formula, symmetry, system, method, remark, result
Bi2O2Se, I4/mmm, "(101) surface, 7.4 Å film", PET-OMat-S (machine-learned potential), -, surface energy γ 0.3 J/m^2
HfZrS3Te, P3m1, -, optB88-vdW, -, DOS near EF (about ±0.4 eV) 0.200 states/eV per atom
VMo3N4, P-3m1, "substitutional manganese on the vanadium site, site fraction 1/4", PBE, doubtful, DOS near EF (about ±0.4 eV) 0.452 states/eV per atom
Ti, Cmmm, "substitutional scandium atom (14-fold site), +3% biaxial strain in the (10-10) plane, 1/36 doping", r2SCAN, -, substitution energy E_sub 0.1 eV
Ge, Ia-3, -, GFN1-xTB (tight binding), -, DOS near EF (about ±0.4 eV) 0.208 states/eV per atom
Ti3CN2, C2/m, "(100) slab, 4.5-Å-thick slab", LDA, -, DOS near EF (about ±0.2 eV) 0.465 states/eV per atom
rhombohedral CsGeCl3, R3m, "(11-20) slab, 7.7-Å-thick slab", HSE06@PBE, -, VBM depth below vacuum 6.4 eV
YLuGe2O7, C2, -, r2SCAN, -, electron effective mass 0.43 m_0
AuSn2, Fm-3m, "(111) slab, 3.8-Å-thick slab", revPBE, doubtful, DOS near EF (about ±0.2 eV) 0.554 states/eV per atom
CaCdF4, R-3m, "neutral Cd interstitial, 24-atom cell", PBEsol, -, calculated width of the largest electronic gap close to EF 2.830 eV; calculated energy gap between occupied and unoccupied states 2.830 eV
Bi2Sb4Se3Te6, C2/m, "two-dimensional (2D) nanosheet, 1-layer slab", HSE06@PBE, -, conduction band minimum below the vacuum level 4.1 eV
Hf3ZrSeS7, -, sheet, rev-vdW-DF2, -, conduction band minimum below the vacuum level 5.5 eV